Simulation summary

When LaTaRh2Sb2 (space group Pmn21, No. 31) is calculated with r²SCAN, the La 5d orbital occupancy per atom is 2.3, the VBM-referenced center of mass of the occupied La 5d partial DOS is -2.28 eV, the La 4f orbital occupancy per atom is 0.2, the VBM-referenced center of mass of the occupied La 4f partial DOS is -1.99 eV, the Ta 5d orbital occupancy per atom is 3.7 and the VBM-referenced center of mass of the occupied Ta 5d partial DOS is -2.70 eV.
We ran r²SCAN on Ag4Zn3Ga4 (space group Pmmm, No. 47) and found that its Ag 4d orbital occupancy per atom is 9.8, its DOS-weighted average of E − EF over occupied Ag 4d states is -5.34 eV, its Zn 3d orbital occupancy per atom is 10, its DOS-weighted average of E − EF over occupied Zn 3d states is -7.81 eV, its Ga 4s orbital occupancy per atom is 1.3 and its DOS-weighted average of E − EF over occupied Ga 4s states is -6.20 eV.